Al5In2P3As4 [No. 160] was studied in r2SCAN, where its hole mass (harmonic mean over directions) equals 0.338 m_e.
Within r2SCAN, ordered In0.8Al0.2As [No. 119] is found to have a hole mass (harmonic mean over directions) of 0.087 m_e.
B3Al2P2Sb3 [No. 160] was studied in rMS-RPBEl, where its hole mass (harmonic mean over directions) equals 0.292 m_e.
Within r2SCAN+rVV10, PtZr2S2Se4 [No. 156] is found to have a hole mass (harmonic mean over directions) of 0.286 m_e, a shear modulus (Hill average) of 27.62 GPa, a Young's modulus (Hill average) of 67.22 GPa, an elastic constant C11 of 142.2 GPa and an elastic constant C12 of 32.92 GPa.
Sc2SnSe3S [Cm] was studied in r2SCAN+SOC, where its hole mass (harmonic mean over directions) equals 0.570 m_e and its energy of mixing from Sc2SnSe4 and Sc2SnS4 in the C2/m structure equals -3.220 meV/atom.
Al2AgKS4 [No. 121] was studied in HSE06 (remark: doubtful), where its hole mass (harmonic mean over directions) equals 2.076 m_e.
Within HSE06, ordered In0.6Ga0.2Al0.2As [No. 8] is found to have a hole mass (harmonic mean over directions) of 0.128 m_e.
Within rVV10, TiZrHfSeS5 [No. 8] is found to have a hole mass (harmonic mean over directions) of 0.298 m_e and a highest zone-centre vibration of the computed cell of 329.8 cm⁻¹.
ordered MgTe0.75S0.25 [No. 8] was studied in r2SCAN, where its hole mass (harmonic mean over directions) equals 0.565 m_e, its highest zone-centre vibration of the computed cell equals 309.0 cm⁻¹ and its energy of mixing from MgTe and MgS in the P63mc structure equals 41.25 meV/atom.
Hg2SbI2 [No. 2] was studied in r2SCAN+D3(BJ)-ATM, where its hole mass (harmonic mean over directions) equals 0.697 m_e.
Within r2SCAN+D3(BJ), AsTeCl [No. 186] is found to have a hole mass (harmonic mean over directions) of 0.744 m_e.
Within HSEsol, ordered Sn0.375Ge0.25Si0.375 [No. 8] is found to have a hole mass (harmonic mean over directions) of 0.117 m_e and an energy of mixing from Ge5Si3 and Sn5Si3 in the Cm structure of 29.81 meV/atom.
Within optB88-vdW, SnPb2CaTe4 [No. 123] is found to have a hole mass (harmonic mean over directions) of 0.149 m_e.
Cd3Mg3SeTe5 [No. 156] was studied in PBEsol, where its hole mass (harmonic mean over directions) equals 0.293 m_e, its shear modulus (Hill average) equals 12.61 GPa, its Young's modulus (Hill average) equals 34.21 GPa, its elastic constant C11 equals 58.18 GPa and its elastic constant C12 equals 33.26 GPa.
Within rMS-RPBEl, Zn2Pb3S5 [No. 166] is found to have a hole mass (harmonic mean over directions) of 0.264 m_e.
Within PBEsol+D3(BJ), ordered Cs0.2Rb0.8F [No. 12] (remark: doubtful) is found to have a hole mass (harmonic mean over directions) of 3.073 m_e.